First-principles data

Compound  Space group  Theory  Magnetic moment [μB per atom]
orthorhombic Mn₂C  Pnnm, #58  DFT-r2SCAN  1.8
Gd2Te3  P-4m2  DFT-r2SCAN  0.0
ε-Bi2O3  Pccn  r2SCANh  0.0
InNbO3  R3m  DFT-r2SCAN  0.0
orthorhombic InCo₅Mn₆  Cmmm, #65  DFT-r2SCAN  2.3
monoclinic BS₂  P2₁/c, #14  r2SCAN+rVV10  0.0
ZnInGeAs3  Cm  DFT-r2SCAN  0.0
tetragonal Pt₅YSi  P4/mmm, #123  DFT-r2SCAN  0.0